* high-temperature clinoenstatite (magnesium metasilicate) (C2/c): PBE shortest center-to-vertex distance in the O coordination polyhedron 1.604 angstrom, longest O–neighbour distance in the first coordination sphere 1.694 angstrom
* BaSrZr2O6 (Pmm2), [001] axis strained uniaxially by -3%: PBEsol (remark: doubtful) shortest center-to-vertex distance in the O coordination polyhedron 2.024 angstrom, longest O–neighbour distance in the first coordination sphere 2.113 angstrom
* GeSiO4 (C2/m): PBEsol shortest center-to-vertex distance in the O coordination polyhedron 1.763 angstrom, longest O–neighbour distance in the first coordination sphere 1.929 angstrom
* LiCuAg6O4 (C2): PBE (remark: doubtful: the cell's symmetry or starting geometry may have kept it from a lower structure) shortest center-to-vertex distance in the O coordination polyhedron 2.029 angstrom, longest O–neighbour distance in the first coordination sphere 2.168 angstrom
* crednerite (CuMnO2): PBEsol shortest center-to-vertex distance in the O coordination polyhedron 1.820 angstrom, longest O–neighbour distance in the first coordination sphere 1.929 angstrom
* GaAl3O6 (Cm): PBE shortest center-to-vertex distance in the O coordination polyhedron 1.773 angstrom, longest O–neighbour distance in the first coordination sphere 2.087 angstrom
* Cs2Na2Sb2O5 (Cm): PBE shortest center-to-vertex distance in the O coordination polyhedron 1.931 angstrom, longest O–neighbour distance in the first coordination sphere 2.104 angstrom
* InAl3O6 (Cm): r2SCAN shortest center-to-vertex distance in the O coordination polyhedron 1.741 angstrom, longest O–neighbour distance in the first coordination sphere 2.180 angstrom
* ScGaO3 (C2/m): PBEsol shortest center-to-vertex distance in the O coordination polyhedron 1.837 angstrom, longest O–neighbour distance in the first coordination sphere 2.086 angstrom
* V2TaNbO8 (C2/m): LDA shortest center-to-vertex distance in the O coordination polyhedron 1.948 angstrom, longest O–neighbour distance in the first coordination sphere 2.003 angstrom
* magnesium metatitanate (MgTiO3) (C2/m): r2SCAN shortest center-to-vertex distance in the O coordination polyhedron 1.757 angstrom, longest O–neighbour distance in the first coordination sphere 2.273 angstrom
* GaAlO3 (Cm): PBEsol shortest center-to-vertex distance in the O coordination polyhedron 1.781 angstrom, longest O–neighbour distance in the first coordination sphere 2.082 angstrom
* MoWO6 (P4mm): PBEsol (remark: doubtful) shortest center-to-vertex distance in the O coordination polyhedron 1.701 angstrom
* GeSi3O8 (C2/m): PBE shortest center-to-vertex distance in the O coordination polyhedron 1.771 angstrom, longest O–neighbour distance in the first coordination sphere 1.926 angstrom
* double perovskite LiLa2TaO6: PBEsol shortest center-to-vertex distance in the O coordination polyhedron 1.985 angstrom, longest O–neighbour distance in the first coordination sphere 2.460 angstrom
* monoclinic zirconium(IV) molybdate (C2/c): PBE shortest center-to-vertex distance in the O coordination polyhedron 1.681 angstrom, longest O–neighbour distance in the first coordination sphere 2.442 angstrom
* HfWO5 (I4mm): r2SCAN (remark: doubtful) shortest center-to-vertex distance in the O coordination polyhedron 1.818 angstrom
* LaYTa2O8 (P2): PBE shortest center-to-vertex distance in the O coordination polyhedron 1.884 angstrom, longest O–neighbour distance in the first coordination sphere 2.192 angstrom
* Al2TaNbO8 (Cm): PBE shortest center-to-vertex distance in the O coordination polyhedron 1.787 angstrom, longest O–neighbour distance in the first coordination sphere 2.195 angstrom
* Ta2NbWO8 (Imm2), ε_biax = +1.6% in the (001) plane: PBEsol (remark: doubtful) shortest center-to-vertex distance in the O coordination polyhedron 1.987 angstrom
* NiSnNb2O8 (C2/m): PBE shortest center-to-vertex distance in the O coordination polyhedron 1.777 angstrom, longest O–neighbour distance in the first coordination sphere 2.149 angstrom
* Mo2As2O (R-3m), ε = +3% along [0001], all other strain components zero: r2SCAN (remark: doubtful) shortest center-to-vertex distance in the O coordination polyhedron 1.892 angstrom, longest O–neighbour distance in the first coordination sphere 1.892 angstrom
* magnesium metagermanate (MgGeO3) (Cm): r2SCAN shortest center-to-vertex distance in the O coordination polyhedron 1.718 angstrom
* TaVO5 (Pmn21), ε_biax = +1.6% in the (010) plane: PBE (remark: doubtful) shortest center-to-vertex distance in the O coordination polyhedron 1.607 angstrom, longest O–neighbour distance in the first coordination sphere 2.171 angstrom